DFT results

1. AlB2-type tantalum diboride, under 6 GPa pressure: PBE change in cell volume -1.901 %
2. MgSnSeTe in P-6m2, at 1.5 GPa: r2SCAN+rVV10 change in cell volume -4.673 %
3. 1T-titanium diselenide, under 2 GPa pressure: PBE+D3(BJ) change in cell volume -3.890 %
4. CdPbSTe in P4/mmm, under 2 GPa pressure: PBE change in cell volume -3.986 %
5. cupric oxide in P63/mmc, under 2 GPa pressure: PBE+D3(BJ) change in cell volume -4.511 %
6. GePb3 in P-4m2, under 2 GPa pressure: PBE change in cell volume -5.739 %
7. NbCrN2 in R-3m, under 10 GPa pressure: PBEsol change in cell volume -3.098 %
8. MgPbS2 in R3m, under 6 GPa pressure: rev-vdW-DF2 change in cell volume -11.38 %
9. InYN2 in P-3m1, under 8 GPa pressure: PBEsol change in cell volume -4.148 %
10. AuNiMn2Sb2 in R3m, under 8 GPa pressure: PBEsol change in cell volume -6.302 %
11. ordered MnS0.5Se0.5 in P-6m2, under 5 GPa pressure: PBEsol change in cell volume -12.59 %
12. Ge2Si5C5 in P3m1, at 0.5 GPa: r2SCAN+rVV10 change in cell volume -0.583 %
13. zinc germanium nitride in P-6m2, under 4 GPa pressure: PBE+D3(BJ) change in cell volume -4.809 %
14. Nb3VN4 in R-3m, under 16 GPa pressure: PBE change in cell volume -4.619 %
15. Li3Ag2F5 in I4/mmm, under 6 GPa pressure: PBEsol change in cell volume -6.839 %
16. titanium orthosilicate in I41md, under 4.5 GPa pressure: PBE change in cell volume -1.897 %
17. TiBi2HgO6 in P4mm, under 6 GPa pressure: PBE+D3(BJ) change in cell volume -7.138 %
18. ScGe2InTe5 in P3m1, under 1 GPa pressure: rev-vdW-DF2 change in cell volume -2.710 %
19. AlB2N3 in P-6m2, at 4 GPa: PBE+D3(BJ) (remark: doubtful) change in cell volume -9.919 %
20. AlGaO3 in R-3, under 4.5 GPa pressure: PBEsol change in cell volume -1.859 %
21. Ag2Ge2O3 in R-3m, under 4.5 GPa pressure: PBEsol change in cell volume -4.538 %
22. HgPbCs2Br6 in P4/mmm, under 1.5 GPa pressure: PBE change in cell volume -6.342 %
23. MoCrN2 in P-3m1, under 4 GPa pressure: PBE (remark: doubtful) change in cell volume -1.125 %
24. sodium thioantimonite in R3c, under 6 GPa pressure: PBEsol change in cell volume -14.46 %
25. RuFeCr2N in P4/mmm, under 1.5 GPa pressure: PBEsol change in cell volume -0.466 %
26. HgCd2S2Se in P3m1, under 1 GPa pressure: PBE change in cell volume -1.928 %
27. NiSnPF in P4/mmm, under 4 GPa pressure: PBE change in cell volume -5.806 %
28. alpha-vanadium pentoxide, under 0.5 GPa pressure: PBE+D3(BJ) change in cell volume -1.222 %
29. Ge2ScGaS5 in P3m1, under 8 GPa pressure: rev-vdW-DF2 change in cell volume -10.71 %
30. Ge2SiC in P3m1, under 16 GPa pressure: r²SCAN change in cell volume -13.05 %
31. In2AlGaAs4 in P3m1, at 6 GPa: PBEsol change in cell volume -7.714 %
32. CuGeO2 in P4/nmm, under 2.5 GPa pressure: PBE change in cell volume -3.384 %